{"formula": "Y2ScN3", "sg": "P-3m1", "xc": "Boltzmann equation in r2SCAN", "κl,avg (300 K, phonon BTE, r2SCAN) [W m⁻¹ K⁻¹]": 11.84, "κ_lat along the lowest-conductivity axis (T = 300 K, BTE, r²SCAN) [W m⁻¹ K⁻¹]": 11.27, "ratio of largest to smallest principal lattice thermal conductivity at 300 K from the phonon Boltzmann equation at the r²SCAN level": 1.08, "mean phonon Γ/ω at 300 K (r2SCAN BTE) [%]": 2.13, "fractional contribution of intermode tunnelling to κph at T = 300 K from the phonon Boltzmann equation in r2SCAN [%]": 4.01}